Calculated properties

At the RPBE on rescaled PBEsol geometries level, the solute Si on the (110) surface of Mo in Im-3m (unreconstructed, with the step along [1-11], on the vicinal (5 4 -1) surface with terraces 11.5 Å wide, one Si per 8.1 Å of step) (remark: not checked against measurements) shows an energy gain on moving from the preferred terrace site to the preferred step site (positive if more stable at the step) of 0.24 eV, a change in step formation energy per unit length when Si moves from a terrace site to a step site of -29 meV/Å, a log₁₀ of the step/terrace Boltzmann population ratio per site at 25 °C (lowest-energy site of each, dilute limit) of 4.1, a log₁₀ of the step/terrace Boltzmann population ratio per site at 200 °C (lowest-energy site of each, dilute limit) of 2.6 and a log₁₀ of the step/terrace Boltzmann population ratio per site at 400 °C (lowest-energy site of each, dilute limit) of 1.8.
At the r2SCAN+rVV10 on rescaled PBEsol geometries level, the Ru impurity on the (100) surface of Cu in Fm-3m, no. 225 (unreconstructed vicinal (9 -1 1) surface, steps along [011], terrace width 11.4 Å, one Ru atom per 7.6 Å of step length) (remark: not checked against measurements; a single point with large forces left, so relaxing it would change the energy; relaxed with another moment than this method's) shows an energy gain on moving from the preferred terrace site to the preferred step site (positive if more stable at the step) of 0.33 eV, a change in step formation energy per unit length when Ru moves from a terrace site to a step site of -44 meV/Å, a log₁₀ of the step/terrace Boltzmann population ratio per site at 25 °C (lowest-energy site of each, dilute limit) of 5.6, a log₁₀ of the step/terrace Boltzmann population ratio per site at 200 °C (lowest-energy site of each, dilute limit) of 3.5 and a log₁₀ of the step/terrace Boltzmann population ratio per site at 400 °C (lowest-energy site of each, dilute limit) of 2.5.
At the r2SCAN+rVV10 on rescaled PBEsol geometries level, the S adatom on the (111) surface of Ni in Fm-3m, no. 225 (unreconstructed vicinal (332) surface, close-packed B-type steps (triangular microfacet), terrace width 11.3 Å, one S atom per 7.3 Å of step length) (remark: not checked against measurements; a single point with large forces left, so relaxing it would change the energy) shows an energy gain on moving from the preferred terrace site to the preferred step site (positive if more stable at the step) of 0.36 eV, a change in step formation energy per unit length when S moves from a terrace site to a step site of -49 meV/Å, a log₁₀ of the step/terrace Boltzmann population ratio per site at 25 °C (lowest-energy site of each, dilute limit) of 6.1, a log₁₀ of the step/terrace Boltzmann population ratio per site at 200 °C (lowest-energy site of each, dilute limit) of 3.8 and a log₁₀ of the step/terrace Boltzmann population ratio per site at 400 °C (lowest-energy site of each, dilute limit) of 2.7.
According to RPBE on rescaled PBEsol geometries, the Cu impurity on the (110) surface of W in Im-3m, no. 229 (unreconstructed vicinal (5 4 -1) surface, steps along [1-11], terrace width 11.6 Å, one Cu atom per 8.2 Å of step length) (remark: not checked against measurements) has an energy gain on moving from the preferred terrace site to the preferred step site (positive if more stable at the step) of 0.40 eV, a change in step formation energy per unit length when Cu moves from a terrace site to a step site of -48 meV/Å, a log₁₀ of the step/terrace Boltzmann population ratio per site at 25 °C (lowest-energy site of each, dilute limit) of 6.8, a log₁₀ of the step/terrace Boltzmann population ratio per site at 200 °C (lowest-energy site of each, dilute limit) of 4.3 and a log₁₀ of the step/terrace Boltzmann population ratio per site at 400 °C (lowest-energy site of each, dilute limit) of 3.0.
At the r2SCAN+rVV10 on rescaled PBEsol geometries level, the Mo impurity on the (0001) surface of Ru in P6₃/mmc, no. 194 (B ledge (close-packed, triangular-microfacet riser) in an alternating A/B step train on the (01-19) vicinal plane, not reconstructed, 10.5 Å mean terrace width, one Mo for each 8.1 Å of ledge) (remark: not checked against measurements) shows an energy gain on moving from the preferred terrace site to the preferred step site (positive if more stable at the step) of 0.17 eV, a change in step formation energy per unit length when Mo moves from a terrace site to a step site of -21 meV/Å, a log₁₀ of the step/terrace Boltzmann population ratio per site at 25 °C (lowest-energy site of each, dilute limit) of 2.9, a log₁₀ of the step/terrace Boltzmann population ratio per site at 200 °C (lowest-energy site of each, dilute limit) of 1.8 and a log₁₀ of the step/terrace Boltzmann population ratio per site at 400 °C (lowest-energy site of each, dilute limit) of 1.3.